WC gives an aluminum atom occupying a silver lattice site in cubic AgBC₄N₄ (space group P4̄3m) (1 out of 4) a cell spin magnetic moment of 2 μ_B and a maximum spin magnetic moment on a single atom of 0.237 μ_B.